First-principles data

At the HISS level, a (110)-oriented Au3Sn2Bi2 surface (C2/m) (4.0 Å thick film) shows a work function of 4.35 eV. At the HSE06 level, Pd_Ag in AgAl7 (Fm-3m) (1 of 4 replaced) (remark: doubtful: it includes the strain energy of another functional's geometry) shows a substitution energy of -1.99 eV. According to MACE-MPA-0 (machine-learned potential), a (010)-oriented ordered Hf0.5Zr1.5N surface (Amm2) (7.6 Å thick film) has a surface energy of 1.93 J/m2. According to PBEsol, Va_Ta (q = 0) in LiBa4Ta3O12 (Im-3m) (40-atom simulation cell) has a net spin moment of the cell of 5 μB and a largest spin moment on one atom of 0.934 μB. At the r²SCAN level, Bi_Ge in Sr2AlGeP (P2_1/m) (1 of 8 replaced) shows a lattice constant a of 7.546 Å, a lattice constant b of 4.287 Å, a lattice constant c of 9.445 Å, a mean distance from the doped site to its 2 nearest neighbours of 2.795 Å and a change in volume per atom of 1.252 %. According to PBEsol, RhCoPt2 (R-3m) has a magnetic moment of 0.55 μB/atom. According to HSE06, a (100)-oriented Gd2BiO2 surface (I4/mmm) (5.8 Å thick film) (remark: doubtful) has a work function of 2.83 eV. At the r2SCAN+rVV10 level, a (010)-oriented Ni3Sn2Sb2 surface (Cm) (4.0 Å thick film) shows a work function of 4.65 eV.